Simulation summary

AbbA/CaaC/AccA/CbbC-stacked 4-layer GaS, sites lettered from the bottom, anions in capitals by rev-vdW-DF2 with spin-orbit coupling (remark: not checked against measurements) -> E_VBM − E_vac (top-side vacuum, k at 0.07 of Γ→K) -5.925 eV, share of the VBM partial charge density in layer 1 from the bottom 14 %, share of the VBM partial charge density in layer 2 from the bottom 36 %, share of the VBM partial charge density in layer 3 from the bottom 36 %, share of the VBM partial charge density in layer 4 from the bottom 14 %, zone-center conduction-band minimum (CBM) measured from the upper-surface vacuum level -4.180 eV